DFT results

At the DFT (r2SCAN) level, the Ta_Al substitutional defect at the (112) symmetric [1-10]-tilt grain boundary in θ-CuAl₂ (Al substitutional site, 1.1 Å off the boundary plane, 1 solute/0.83 nm²) (remark: not checked against measurements) shows a segregation energy from substitutional solution in the CuAl₂ bulk (negative when the solute is bound) of -0.36 eV.